- VSi2 (I4/mmm): hybrid DFT (HSE06) (remark: doubtful: it includes the strain energy of another functional's geometry) relative energy vs. the P6422 polymorph 87.81 meV per atom
- Ca2BiPO6 (Cmc2_1): DFT-PBEsol conduction-band effective mass 0.93 m_e
- MgHgZnTe3 (Imm2), +1.8% shear strain between [010] and [001]: MS-B86bl computed smallest direct gap 0.846 eV
- MnAlB (Cmmm): MACE-MPA-0 (machine-learned potential) modulus of rigidity (Hill average) 92.95 GPa, Young's modulus (Voigt–Reuss–Hill average) 239.1 GPa, Poisson's ratio from the Hill-averaged bulk and shear moduli 0.286, speed of sound (longitudinal, polycrystalline) 8.207 km s⁻¹, aggregate shear-wave velocity VS 4.493 km s⁻¹, θD^el 667.7 K
- Cs2Na2HfS4 (C222): hybrid DFT (HSE06) cell volume per atom 35.0 Å3/atom
- Y2Co4Si3P (P4mm), -1% uniaxial strain along [110]: DFT (r2SCAN) mean transverse strain ε_trans 0.245 %
- 1T-NbS2, -1.5% [0001] uniaxial strain, lateral dimensions fixed: GFN1-xTB (tight binding) electronic density of states near the Fermi level (within about 0.2 eV) 1.118 states/eV per atom, mean Fermi speed 2.059 10⁵ m/s, energy relative to the unstrained structure 2.481 meV per atom, tension-positive uniaxial stress -3.443 GPa
- Hg2CdSn2S5 (R3m): DFT-PBEsol enthalpy of formation -0.32 eV atom⁻¹
- perfluoronaphthalene (C10F8), +2.4% [010] uniaxial strain, lateral dimensions fixed: HSE06+D3(BJ) (remark: doubtful) conduction-band effective mass 9.05 m_e
- Ba4TaNbO9 (P3c1): MACE-MPA-0 (machine-learned potential) (remark: without LO-TO splitting) maximum zone-center phonon frequency (no LO-TO splitting) 679 cm⁻¹
- CrRhPd6 (P4/mmm): DFT (r2SCAN) (remark: doubtful) magnetization M 0.00 μB/atom
- GeIn2S4 (I-4m2): optB88-vdW (remark: doubtful: it includes the strain energy of another functional's geometry) enthalpy of formation -0.50 eV atom⁻¹
- VCr7 (I4/mmm): SevenNet-l3i5 (machine-learned potential) cell volume per atom 11.8 Å3/atom
- alpha-PbO (P4/nmm), +2% uniaxial strain along [110]: DFT (LDA) computed VBM–CBM gap 1.24 eV [experiment: unstrained PbO (tetragonal, P4/nmm): band gap = 1.9 eV (indirect)]
- Mn2CuPb (F-43m): DFT-PBEsol electronic density of states near the Fermi level (within about 0.2 eV) 0.527 states/eV per atom, mean Fermi speed 3.177 10⁵ m/s, spin polarization near EF 26.67 %, max. atomic spin moment ms 3.417 Bohr magnetons
- ordered BaCuP0.5As0.5 (P-6m2): PET-MAD-S 1.6 (machine-learned potential) modulus of rigidity (Hill average) 36.11 GPa, Young's modulus (Voigt–Reuss–Hill average) 89.45 GPa, elastic stiffness coefficient c11 110.4 GPa, elastic stiffness coefficient c12 29.77 GPa, elastic stiffness coefficient c13 35.54 GPa, elastic stiffness coefficient c33 91.76 GPa
- HgGa4As4S (R3m): hybrid DFT (HSE06) enthalpy of formation -0.44 eV atom⁻¹
- Co3GeSi (Cmcm), magnetic ordering: ferromagnetic: DFT (r2SCAN) magnetization M 0.32 μB/atom
- CS14 (R-3m), +3% biaxial (0001) strain at constant perpendicular cell length: rVV10 conduction-band effective mass 0.52 m_e
- ordered Cd0.2Mg0.8O (I4/mmm): DFT (r2SCAN) directionally averaged hole effective mass (harmonic mean) 0.645 m_e
- ordered Ag2Sn0.5Si0.5STe2 (Cm), +3.6% [010] uniaxial strain, lateral dimensions fixed: SevenNet-l3i5 (machine-learned potential) (remark: doubtful: it relaxed to a cell whose proportions differ from the given one's by over 8%) energy relative to the unstrained structure 4.617 meV per atom, tension-positive uniaxial stress 1.418 GPa
- V4Co (Fmmm), at 12 GPa: MACE-MPA-0 (machine-learned potential) cell volume per atom 12.0 Å3/atom
- HfTi2PtSe8 (P2/m), strained +1.2% in shear between [100] and [010]: r²SCAN+rVV10 energy relative to the unstrained structure 0.441 meV per atom, shear stress 0.499 GPa
- Cu2SiSe3 (P2_1/c): hybrid DFT (HSE06) enthalpy of formation -0.39 eV atom⁻¹
- IrGe (P63/mmc): WC electronic density of states near the Fermi level (within about 0.2 eV) 0.363 states/eV per atom, mean Fermi speed 8.206 10⁵ m/s
- LaCoSb (I4_1md): DFT-PBEsol elastic stiffness coefficient c33 138.8 GPa, elastic stiffness coefficient c44 7.61 GPa, Poisson's ratio from the Hill-averaged bulk and shear moduli 0.413, speed of sound (longitudinal, polycrystalline) 3.913 km s⁻¹, aggregate shear-wave velocity VS 1.506 km s⁻¹, θD^el 179.1 K
- CoPd6Al (P4/mmm): DFT-PBEsol (remark: not the ground state) cell volume per atom 14.0 Å3/atom
- TiFe2Sn (P4/mmm): MACE-MPA-0 (machine-learned potential) bulk modulus B 137 GPa
- NbW3Se5Te3 (P3m1), +3% [0001] uniaxial strain, lateral dimensions fixed: optB88-vdW electronic density of states near the Fermi level (within about 0.4 eV) 0.272 states/eV per atom
- Sn3HfS3Se5 (P3m1), +2% (0001) biaxial strain: DFT (LDA) computed smallest direct gap 0.900 eV
- chalcopyrite CuGaS2, -2% [110] uniaxial strain: GLLB-SC computed smallest direct gap 2.269 eV [experiment: unstrained CuGaS2 (chalcopyrite, I-42d): band gap = 2.43 eV (300 K)]
- GaAl6NSb6 (Cm): hybrid DFT (HSE06) computed VBM–CBM gap 0.00 eV